Simulation summary

* SrCa2Cu9 (C2/m), (100) surface, 8.4 Å film: r2SCAN+D3(BJ) workfunction 3.3 eV
* Y7Pd2S2, (010) film, about 15 Å thick (on the ordered crystal's own axes), with Bi for the outermost Y: PBEsol calculated energy gap 0.0 eV